hexagonal Mn7 P4 (P-6m2) was studied in DFT (r2SCAN), where its elastic constant (C11) equals 251 GPa, its elastic constant (C12) equals 71.8 GPa, its elastic constant (C13) equals 70.9 GPa, its elastic constant (C33) equals 190 GPa and its elastic constant (C44) equals 76.4 GPa. MgRuPtSn (Pmmm) was studied in DFT (r2SCAN), where its elastic constant (C44) equals 92.8 GPa, its elastic constant (C55) equals 84.9 GPa and its elastic constant (C66) equals 102 GPa. Ba2ZrTe2S2 (I4/mmm) was studied in r2SCAN+rVV10, where its elastic constant (C11) equals 115 GPa, its elastic constant (C12) equals 38.3 GPa, its elastic constant (C13) equals 19.0 GPa, its elastic constant (C33) equals 85.3 GPa, its elastic constant (C44) equals 15.7 GPa and its elastic constant (C66) equals 37.8 GPa. VSbS4 (C2/m) was studied in r2SCAN+rVV10, where its elastic constant (C46) equals -18.4 GPa. monoclinic Cu1 Np1 O4 (P21/c) was studied in DFT (r2SCAN), where its elastic constant (C11) equals 191 GPa, its elastic constant (C12) equals 100 GPa, its elastic constant (C13) equals 82.5 GPa, its elastic constant (C22) equals 157 GPa, its elastic constant (C23) equals 90.3 GPa and its elastic constant (C33) equals 166 GPa. cubic Al1 Fe2 Mn1 (F-43m) was studied in DFT (r2SCAN), where its elastic constant (C11) equals 189 GPa, its elastic constant (C12) equals 134 GPa and its elastic constant (C44) equals 122 GPa. monoclinic O8 Ta2 Zn3 (C2/c) was studied in DFT (r2SCAN), where its elastic constant (C44) equals 61.8 GPa, its elastic constant (C55) equals 55.3 GPa, its elastic constant (C66) equals 54.8 GPa, its elastic constant (C15) equals -9.1 GPa, its elastic constant (C25) equals 8.2 GPa and its elastic constant (C35) equals -20.1 GPa. triclinic Bi2 K4 O5 (P-1) was studied in DFT (r2SCAN), where its elastic constant (C24) equals 6.9 GPa, its elastic constant (C25) equals 2.6 GPa, its elastic constant (C26) equals 0.7 GPa, its elastic constant (C34) equals 5.4 GPa, its elastic constant (C35) equals 3.3 GPa and its elastic constant (C36) equals -0.3 GPa.